Simulation summary

[PBEsol] Hf8FeCoZn2 [I4/mmm]: stiffness matrix element C13 = 103.5 GPa, stiffness matrix element C33 = 169.6 GPa, stiffness matrix element C44 = 72.52 GPa, largest single-site spin moment (m_max) = 0.734 μ_B, Poisson's ratio νH in the Hill approximation = 0.302, longitudinal wave velocity of the polycrystalline aggregate = 4.045 km/s
[rVV10] Ga2Te2ClBr [Cm], on the lattice of Al2Te2ClBr: calculated minimum direct band gap = 1.062 eV
[PET-MAD-S 1.6 (machine-learned potential)] SrSnF6 [R-3] (remark: doubtful: it relaxed to a cell whose proportions differ from the given one's by over 8%): incompressibility = 6 GPa
[LDA] ZnRhF6 [R-3]: average DOS within approximately ±0.2 eV of the Fermi level = 0.837 states/eV per atom, DOS spin polarization near EF = -90.78 %, largest single-site spin moment (m_max) = 0.682 μ_B